Sc4AsS4 (space group I4/m) / MACE-MPA-0 (machine-learned potential) / shear modulus (Hill average): 52.90 GPa / Young's modulus (Hill average): 127.4 GPa / elastic constant C11: 157.6 GPa / elastic constant C12: 22.83 GPa / elastic constant C13: 24.04 GPa / elastic constant C33: 192.2 GPa
silver aluminum sulfide (space group P3m1) / HSE06 hybrid DFT / calculated band gap: 2.84 eV [lab value: AgAlS2 (chalcopyrite, I-42d): band gap 3.13 eV]
Ni7Cu2 intermetallic (space group C2/m) / PBEsol+SOC / magnetic moment: 0.39 μB/atom
Mg3Sn2S2Te3 (space group R3m) / DFT (PBEsol) / volume: 24.7 Å³/atom
Ta3Nb4Co6 intermetallic (space group R-3m), biaxial ε∥ = +0.75%, (0001) plane / DFT (PBEsol) / density of states within about 0.4 eV of the Fermi level: 1.036 states/eV per atom / energy relative to the unstrained cell: 1.730 meV/atom / mean in-plane stress, positive in tension: 3.067 GPa
Ta4IrCu3 intermetallic (space group Pmmm), +1.5% uniaxial strain parallel to [010] / rev-vdW-DF2 / density of states within about 0.2 eV of the Fermi level: 0.748 states/eV per atom
Mg2Ta2O7 (space group C2/m) / HSE06 hybrid DFT / volume: 13.6 Å³/atom
MgPd5Al4 intermetallic (space group P4/mmm) / SevenNet-0 (machine-learned potential) / elastic constant C44: 43.55 GPa / Poisson's ratio (Hill average): 0.404 / longitudinal speed of sound in a polycrystal: 4.894 km/s / transverse speed of sound in a polycrystal: 1.965 km/s / elastic Debye temperature: 268.9 K
manganese copper sulfide MnCuS2 (space group R-3m), at the lattice parameters of MnPdS2 / MVS / density of states within about 0.2 eV of the Fermi level: 0.446 states/eV per atom / mean Fermi velocity: 4.504 10⁵ m/s / spin polarisation near the Fermi level: 17.07 % / largest spin moment on one atom: 3.156 μB
rhombohedral samarium oxyfluoride / r2SCAN meta-GGA / magnetic moment: 1.67 μB/atom
magnesium indium sulfide (space group R-3m) / r²SCAN+D3(BJ) / formation energy: -1.08 eV/atom
LuInCl2Br4 (space group C2), at the lattice parameters of YLuCl2Br4 / HSE06+D3 / mean distance to the nearest neighbour: 2.639 Å / mean distance from the In site to its 6 nearest neighbours: 2.654 Å
NaLiNb2S4 (space group P-3m1) / DFT-LDA / calculated smallest direct gap: 1.487 eV
ordered CdHf0.5Ti0.5O3 (space group R3), +1.5% uniaxial strain parallel to [0001] / HSE06 hybrid DFT / mean transverse strain: -0.317 %
CuCoSnSe4 (space group Imma) / DFT (PBEsol) / bulk modulus: 81 GPa
W2Co3Al3 intermetallic (space group P4mm) / MACE-MPA-0 (machine-learned potential) / formation energy: -0.10 eV/atom